Computed values

When antipolar orthorhombic (Pbca) ZrO2 with Sr on 3.12% of the cation sites and Nb on 6.25% of the cation sites (stress-free, one quasi-random Zr29Nb2SrO64 cell) is calculated with r2SCAN+rVV10, the effective coordination number of Nb is 6.6, the mean bond length of Nb is 2.049 Å, the effective coordination number of Zr is 6.8, the mean bond length of Zr is 2.149 Å, the effective coordination number of Sr is 6.9 and the mean bond length of Sr is 2.392 Å.